Computed values

AlN (aluminium nitride) (P63mc, no. 186), ordered alloy with silicon at a site fraction x = 1/8 on the nitrogen sublattice, wurtzite phase, neutral Al8N7Si cell with P3m1 symmetry, under uniaxial tensile stress in the [0001] direction / r2SCAN / length of the most stretched Al–N bond at 10.6% tensile strain: 2.326 Å / length of the most stretched Al–N bond at 11.2% tensile strain: 2.480 Å